rev-vdW-DF2 predicts that the band of the Hf-O stretch of OH bonded to Hf (the highest in wavenumber of 3 such; one mode per cell) at the reacting site before the step Hf-O-H* + AlMe3 → Hf-O-AlMe2* + CH4 (earlier: HfCl4 binds at O-H and loses Cl as HCl, then H2O replaces the grafted group's Cl with OH, releasing HCl (three times)) on α-cristobalite SiO2(101) surface with 4.9 single silanol groups per nm² (1.6 nm² cell) has a mean length of the stretching bonds of 1.925 Å.